DFT results

weberite-type TaDy3O7 (space group C2221, No. 20) by DFT (r2SCAN) => largest component of the Pockels tensor 0.70 pm/V, maximum n³r 6.00 pm/V, maximum electro-optic figure of merit n³r/ε (ε along the field) 0.27 pm/V
WZn3N4 (space group I-42m, No. 121) by DFT (r2SCAN) => largest component of the Pockels tensor 3.21 pm/V, maximum n³r 52.8 pm/V, maximum electro-optic figure of merit n³r/ε (ε along the field) 4.18 pm/V
AlPS4 (space group P222, No. 16) by r²SCAN and r²SCAN+rVV10 => largest component of the Pockels tensor 0.39 pm/V, maximum n³r 2.82 pm/V, maximum electro-optic figure of merit n³r/ε (ε along the field) 0.52 pm/V
ZnSe (space group R3m, No. 160) by DFT (r2SCAN) => largest component of the Pockels tensor 2.75 pm/V, maximum n³r 44.3 pm/V, maximum electro-optic figure of merit n³r/ε (ε along the field) 4.63 pm/V
HP3-SiS2 by DFT (r2SCAN) => largest component of the Pockels tensor 2.80 pm/V, maximum n³r 29.9 pm/V, maximum electro-optic figure of merit n³r/ε (ε along the field) 4.29 pm/V
AsP2O7 (space group P1, No. 1) by DFT (r2SCAN) => largest component of the Pockels tensor 10.3 pm/V, maximum n³r 54.6 pm/V, maximum electro-optic figure of merit n³r/ε (ε along the field) 6.30 pm/V
Li3VO4·8H2O (space group P1, No. 1) by r²SCAN and r²SCAN+rVV10 => largest component of the Pockels tensor 2.87 pm/V, maximum n³r 10.5 pm/V, maximum electro-optic figure of merit n³r/ε (ε along the field) 2.02 pm/V
AgK2As (space group Cmcm, No. 63) by r²SCAN+rVV10 => largest component of the Pockels tensor 0.00 pm/V, maximum n³r 0.00 pm/V, maximum electro-optic figure of merit n³r/ε (ε along the field) 0.00 pm/V
AlGa2Sb3 (space group I-4m2, No. 119) by r²SCAN and r²SCAN+rVV10 => largest component of the Pockels tensor 4.21 pm/V, maximum n³r 201 pm/V, maximum electro-optic figure of merit n³r/ε (ε along the field) 14.0 pm/V
Ag2SO4 (space group I-42m) by DFT (r2SCAN) => largest component of the Pockels tensor 3.20 pm/V, maximum n³r 17.5 pm/V, maximum electro-optic figure of merit n³r/ε (ε along the field) 1.01 pm/V
ordered Mg0.5Zn0.5S (space group R3m, No. 160) by DFT (r2SCAN) => largest component of the Pockels tensor 1.36 pm/V, maximum n³r 13.4 pm/V, maximum electro-optic figure of merit n³r/ε (ε along the field) 1.77 pm/V
TiZn2ON2 (space group Cmc21, No. 36) by DFT (r2SCAN) => largest component of the Pockels tensor 4.35 pm/V, maximum n³r 54.1 pm/V, maximum electro-optic figure of merit n³r/ε (ε along the field) 4.82 pm/V
TaO5P (space group Cc, No. 9) by DFT (r2SCAN) => largest component of the Pockels tensor 109 pm/V, maximum n³r 984 pm/V, maximum electro-optic figure of merit n³r/ε (ε along the field) 13.8 pm/V
RhAlCa2O5 (space group Cmc21, No. 36) by DFT (r2SCAN) => largest component of the Pockels tensor 1.71 pm/V, maximum n³r 13.8 pm/V, maximum electro-optic figure of merit n³r/ε (ε along the field) 1.11 pm/V
KNO3-III by DFT (r2SCAN) => largest component of the Pockels tensor 1.78 pm/V, maximum n³r 6.39 pm/V, maximum electro-optic figure of merit n³r/ε (ε along the field) 1.41 pm/V
half-Heusler RhThSb by r²SCAN and r²SCAN+rVV10 => largest component of the Pockels tensor 0.96 pm/V, maximum n³r 73.0 pm/V, maximum electro-optic figure of merit n³r/ε (ε along the field) 2.89 pm/V, refractive index 4.24
ordered Cd0.125Zn0.875Se (space group F-43m, No. 216) by DFT (r2SCAN) => largest component of the Pockels tensor 3.08 pm/V, maximum n³r 50.3 pm/V, maximum electro-optic figure of merit n³r/ε (ε along the field) 5.22 pm/V, refractive index 2.539
AuCN (space group P6mm, No. 183) by r²SCAN and r²SCAN+rVV10 => largest component of the Pockels tensor 1.82 pm/V, maximum n³r 28.6 pm/V, maximum electro-optic figure of merit n³r/ε (ε along the field) 4.12 pm/V
layered perovskite Nb2Sr2O7 (space group Cmc21, No. 36) by DFT (r2SCAN) => largest component of the Pockels tensor 23.2 pm/V, maximum n³r 218 pm/V, maximum electro-optic figure of merit n³r/ε (ε along the field) 5.63 pm/V
SrZnB2O5 (space group C2) by DFT (r2SCAN) => largest component of the Pockels tensor 2.25 pm/V, maximum n³r 11.1 pm/V, maximum electro-optic figure of merit n³r/ε (ε along the field) 1.28 pm/V
18H-SiC by DFT (r2SCAN) => largest component of the Pockels tensor 0.29 pm/V, maximum n³r 4.99 pm/V, maximum electro-optic figure of merit n³r/ε (ε along the field) 0.51 pm/V
ordered Sr0.25Ca0.75HfO3 (space group Pm, No. 6) by DFT (r2SCAN) => largest component of the Pockels tensor 0.81 pm/V, maximum n³r 6.73 pm/V, maximum electro-optic figure of merit n³r/ε (ε along the field) 0.26 pm/V
Ga2CuAgO4 (space group P-6m2, No. 187) by DFT (r2SCAN) => largest component of the Pockels tensor 0.22 pm/V, maximum n³r 3.12 pm/V, maximum electro-optic figure of merit n³r/ε (ε along the field) 0.27 pm/V
CaOHCl (space group P63mc, No. 186) by DFT (r2SCAN) => largest component of the Pockels tensor 3.15 pm/V, maximum n³r 14.2 pm/V, maximum electro-optic figure of merit n³r/ε (ε along the field) 2.30 pm/V
BaSe3 (space group P-421m, No. 113) by r²SCAN and r²SCAN+rVV10 => largest component of the Pockels tensor 1.06 pm/V, maximum n³r 21.0 pm/V, maximum electro-optic figure of merit n³r/ε (ε along the field) 1.70 pm/V
ZnIO4H (space group Cc, No. 9) by r²SCAN and r²SCAN+rVV10 => largest component of the Pockels tensor 5.86 pm/V, maximum n³r 34.9 pm/V, maximum electro-optic figure of merit n³r/ε (ε along the field) 4.50 pm/V
ordered CuIn0.5Al0.5Se0.5S1.5 (space group P1, No. 1) by DFT (r2SCAN) => largest component of the Pockels tensor 3.43 pm/V, maximum n³r 68.8 pm/V, maximum electro-optic figure of merit n³r/ε (ε along the field) 6.97 pm/V
MoP2O8 (space group P21212, No. 18) by r²SCAN and r²SCAN+rVV10 => largest component of the Pockels tensor 1.57 pm/V, maximum n³r 7.71 pm/V, maximum electro-optic figure of merit n³r/ε (ε along the field) 1.08 pm/V
Ba3BO7P (space group P63mc, No. 186) by DFT (r2SCAN) => largest component of the Pockels tensor 0.81 pm/V, maximum n³r 4.25 pm/V, maximum electro-optic figure of merit n³r/ε (ε along the field) 0.44 pm/V
KCa4B3O9 (space group Ama2, No. 40) by DFT (r2SCAN) => largest component of the Pockels tensor 1.15 pm/V, maximum n³r 6.04 pm/V, maximum electro-optic figure of merit n³r/ε (ε along the field) 0.56 pm/V
MgCaBaAsP (space group Cmc21, No. 36) by r²SCAN and r²SCAN+rVV10 => largest component of the Pockels tensor 4.71 pm/V, maximum n³r 102 pm/V, maximum electro-optic figure of merit n³r/ε (ε along the field) 5.88 pm/V
GaSeS (space group P1) by r²SCAN and r²SCAN+rVV10 => largest component of the Pockels tensor 11.0 pm/V, maximum n³r 277 pm/V, maximum electro-optic figure of merit n³r/ε (ε along the field) 23.2 pm/V